{"compound": "pristine surface of amorphous Al2O3", "system": "C atom (in C2H6In; bonded to 3 H and In; one of 2 alike) of reacted InMe3 (split into C2H6In (on O) and CH3 (on Al)), adsorbate coverage of 0.90 per nm²", "method": "r²SCAN ΔSCF on r²SCAN+rVV10 geometries", "remark": "its lab check passed, but had no case like this; one small patch, and a learned potential made the glass; other products may be lower", "C 1s core ionization energy (relative to the vacuum level of the surface with no adsorbate, calibrated using one experimental peak) [eV]": 289.37}
{"compound": "β-Si3N4(0001) surface with 6.0 NH2 and 6.0 NH groups per nm²", "system": "C atom (in C6H14O3V; bonded to H, O and 2 C; one of 2 alike) of the adsorbed product of the step N-H* + VO(OiPr)3 → N-VO(OiPr)2* + iPrOH, adsorbate coverage of 0.67 per nm²", "method": "r²SCAN ΔSCF on r²SCAN+rVV10 geometries", "remark": "its lab check passed, but had no case like this; the product may have lower forms", "C 1s core ionization energy (relative to the vacuum level of the surface with no adsorbate, calibrated using one experimental peak) [eV]": 290.72}